DFT results

Within DFT-PBE, NiFeSr2O6 (P4/mmm) is found to have a lattice constant a of 3.853 Å, a lattice constant c of 7.632 Å, a density of 5.653 g/cm³, a mean distance to the nearest neighbour of 2.061 Å, a shortest distance from Ni to its first shell of neighbours of 1.927 Å and a longest distance from Ni to its first shell of neighbours of 1.942 Å.

Within DFT-PBEsol, In2AlP2As (P3m1) is found to have a bulk modulus of 68 GPa.

Within DFT-PBEsol, InGa3Sb4 (I-42m) (Fmm2 order) is found to have an energy relative to the P-4m2 order of -1.845 meV/atom.

SnSi2O6 (C222) was studied in DFT-PBE, where its volume equals 16.5 Å³/atom.